r²SCAN run on La3Cd2Al7 in R-3m finished: theoretical VBM–CBM gap = 0.00 eV
HSE run on Li6NbPS8 in P-42m finished: theoretical VBM–CBM gap = 3.11 eV
HSE run on TlBF4 in F-43m finished: theoretical VBM–CBM gap = 7.20 eV
HSE run on BiAuTe2 in R-3m finished: theoretical VBM–CBM gap = 0.00 eV